First-principles data

Within DFT (PBEsol), a neutral C-on-S antisite in Na2Mn2CS in P4mm (24-atom cell, from the pure elements) is found to have a ΔE<sub>f</sub> of 1.92 eV.